Calculated properties

Calculations on BaCaZnSe3 (space group Cmcm) with r²SCAN+rVV10 and r²SCAN yield a frequency of the strongest IR mode of 146 cm-1, an IR intensity of the most intense mode of 215 km/mol, a total IR intensity of 1245 km/mol and a highest longitudinal-optic (LO) polar mode frequency of 260 cm-1.
With r²SCAN+rVV10, we obtain for YPaSe4 (space group C2/m) (at 600 K) a lattice thermal conductivity (k_L) of 3.0 W/m-K, a lattice contribution to thermal conductivity in the isotopically pure limit of 3.0 W/m-K, a lattice thermal conductivity κ_L for 100 nm grains of 2.1 W/m-K, a lattice thermal diffusivity of 2.2 mm²/s, a heat capacity at constant volume (C_v) of 1.36 MJ/(m³ K) and a C_v-weighted anharmonic phonon linewidth as % of frequency of 2.5.